First-principles data

DFT-HSE06 predicts that Cs2Cd2F4BrCl (space group #107) has a calculated E_g of 4.47 eV.

WC gives Cd3In2O6 (space group #160) a calculated E_g of 0.00 eV.

B3PW91 predicts that Al6As5Sb (space group #25) has a calculated E_g of 2.01 eV.

vdW-DF-cx predicts that HgWO4 (mercury tungstate) (space group #88) has a calculated E_g of 2.03 eV.

DFT-PBEsol predicts that InGaAl2N4 (space group #82) has a calculated E_g of 2.03 eV.

HISS gives Zr2TiHfN4 (space group #156) a calculated E_g of 0.00 eV.

evGW0@r2SCAN gives Cd2Mg2SeTe3 (space group #160) a calculated E_g of 2.30 eV.

DFT-r2SCAN predicts that CuZnScSe3 (space group Cm) has a calculated E_g of 1.43 eV.

DFT-HSE06 gives Ag6TaNbS8 (space group #115) a calculated E_g of 2.65 eV.

DFT-PBEsol gives SrRu2GeAs (space group #107) a calculated E_g of 0.00 eV.

SCAN gives RuCuTi2 (space group #225) (cell parameters taken from RuCuAl2) a calculated E_g of 0.00 eV.

DD-RSH-CAM gives LiBSiO4 (space group #82) a calculated E_g of 11.21 eV.